Computed values

We ran DFT-PBEsol on Ru65Ta35 with an amorphous structure (amorphized by a melt-quench cycle) (remark: a learned potential made the glass) and found that its typical spacing between each tantalum atom and the closest other tantalum atom is 2.96 Å, its typical interatomic distance from tantalum to the closest ruthenium is 2.53 Å and its typical spacing between each ruthenium atom and the closest other ruthenium atom is 2.59 Å. When a random distribution of Ta on the Al sublattice of nickel monoaluminide (NiAl) (space group Pm-3m, cubic) (starting from ferromagnetic order, with defects on 6% of aluminum positions, or 2.8 out of 100 sites in the crystal) is calculated with DFT-PBEsol, the typical Ta–Ta NN distance is 4.52 Å, the typical distance d(Ta–Al) to the closest Al atom is 2.88 Å, the typical distance d(Ta–Ni) to the closest Ni atom is 2.49 Å, the typical Al–Al NN distance is 2.85 Å, the typical distance d(Al–Ni) to the closest Ni atom is 2.47 Å and the typical Ni–Ni NN distance is 2.84 Å.